DFT results

| Formula | System | Method | Remark | E_seg at the most stable site vs. the same site type in bulk NiAl (negative if bound) [eV] |
|---|---|---|---|---|
| Zn substituting for Al at the Σ5 (310)[001] symmetric tilt grain boundary in CsCl-type NiAl | 1.29 solute atoms per nm² | RPBE | not checked against measurements | -0.29 |